Calculated properties

Within PBEsol on HSE06 geometries, a C–Mg defect pair (C_O–Mg_Hf) in monoclinic HfO2 (P2_1/c) (q = +1, S = 1/2, 3-fold coordinated O site with a mean Hf–O distance of 2.08 Å, approximate C1 symmetry) is found to have a total spin population on the C atoms of 0.54 electrons, a total spin population on the Hf atoms of 0.09 electrons, a total spin population on the Mg atoms of 0.05 electrons and a total spin population on the O atoms of 0.32 electrons.
Within r²SCAN+rVV10, a 4-atom iron cluster adsorbed on the α-cristobalite SiO2(101) surface bearing 2.4 trimethylsiloxy and 2.4 OH groups per nm² (lowest-energy flat-lying configuration) (remark: a lower flat form between the capping groups may have been missed; the flat form isn't level) is found to have a shortest Fe-Fe bond length in the cluster of 2.28 Å, a shortest bond length to surface H of 2.27 Å, a sum of the Bader charges of the cluster atoms of 0.09 e, a μ_spin(cluster), Hirshfeld of 13.8 μB and an E_adh, frozen free-cluster reference (positive = bound) of 0.63 eV.